Computed values

HISS predicts that amorphous indium gallium tin oxide (In:Ga:Sn = 1:1:1 in atomic ratio) with interstitial hydrogen (site-averaged) (remark: a learned potential made the glass; not checked against measurements) has an E_a,min (single proton hop to another O, q = +1) of 0.92 eV.

HISS predicts that interstitial Cl in amorphous InGaZnO4 (mean over sites) (remark: a learned potential made the glass; not checked against measurements; a lower hop is often missed; one hop doesn't show how mobile it is) has a minimum single-hop activation energy for Cl migration, q = -1 of 1.27 eV.

HSE06 (relaxed in HSE06) predicts that interstitial H₂ in amorphous In-Ga-O (In:Ga = 1:2) (sites beside voids, averaged) (remark: a learned potential made the glass; not checked against measurements) has a minimum energy barrier for one H₂ hop to another site at charge 0 of 0.91 eV.

hybrid DFT (HSE06) gives Cl on O's site in amorphous Ga-Zn oxide (Ga:Zn = 5:1) (mean over sites) (remark: a learned potential made the glass; not checked against measurements; a lower hop is often missed; one hop doesn't show how mobile it is) a minimum single-hop activation energy for Cl migration, q = +1 of 1.64 eV.

HISS gives an interstitial N₂ molecule in amorphous In-Ga-Zn oxide (In:Ga:Zn = 5:1:3) (sites beside voids, averaged) (remark: a learned potential made the glass; not checked against measurements; a lower hop is often missed; one hop doesn't show how mobile it is) a minimum energy barrier for one N₂ hop to another site at charge 0 of 1.42 eV.

hybrid DFT (HSE06) predicts that amorphous indium tin zinc oxide (In:Sn:Zn = 4:1:1 in atomic ratio) with interstitial hydrogen (site-averaged) (remark: a learned potential made the glass; not checked against measurements; in r2SCAN it would probably ionise first at some sites; a larger cell would probably lower r2SCAN's barrier at some sites) has a lowest barrier for a single H hop between metal atoms, charge state -1 of 0.75 eV.

hybrid DFT (HSE06) predicts that an O vacancy in amorphous In2O3 (in cells of 150 atoms) (averaged over 10 O sites, each coordinated by 3 In) (remark: a learned potential made the glass; not checked against measurements) has an E_m,min for one vacancy hop, q = +2 of 0.55 eV.

DFT (r2SCAN) gives oxygen vacancy (V_O) in amorphous indium tungsten zinc oxide with In:W:Zn = 3:1:2 (site-averaged) (remark: a learned potential made the glass; not checked against measurements) an E_m,min for one vacancy hop, q = +2 of 0.62 eV.

HISS gives interstitial H in amorphous Sn-Zn-O with an Sn/Zn atomic ratio of 1/1 (site-averaged) (remark: a learned potential made the glass; not checked against measurements; in r2SCAN it would probably ionise first at some sites) a lowest barrier for a single H hop between metal atoms, charge state -1 of 1.08 eV.

HISS gives interstitial F in amorphous In-Ga-O with an In/Ga atomic ratio of 1/1 (site-averaged) (remark: a learned potential made the glass; not checked against measurements; a lower hop is often missed; one hop doesn't show how mobile it is) a minimum single-hop activation energy for F migration, q = -1 of 1.06 eV.

HISS gives an interstitial H atom in amorphous InGaSnZnO of composition In:Ga:Sn:Zn = 2:1:1:2 (site-averaged) (remark: a learned potential made the glass; not checked against measurements; in r2SCAN it would probably ionise first at some sites) a lowest barrier for a single H hop between metal atoms, charge state -1 of 1.08 eV.

HSE06 (relaxed in HSE06) gives an O vacancy with one H inside, in amorphous InSnO (cation ratio In:Sn = 9:1) (site-averaged) (remark: a learned potential made the glass; not checked against measurements; in r2SCAN it would probably ionise first at most sites) a ΔE‡ of the lowest-barrier hop from H on metal to hydroxyl, defect charge +1 of 1.34 eV and a lowest barrier for a single H hop between metal atoms, charge state +1 of 1.40 eV.